DFT results

crystal & space group & functional & calculated energy band gap [eV] \\
\hline
Zr3GeO8 & I-42m & PBEsol0 & 6.42 \\
Ba6SnSiO10 & I-42m & DFT-LDA & 1.69 \\
lead(II) zirconate & Amm2, No. 38 & HSE06@PBE & 3.67 \\
SiGe2C & P-4m2 & DFT-LDA & 0.00 \\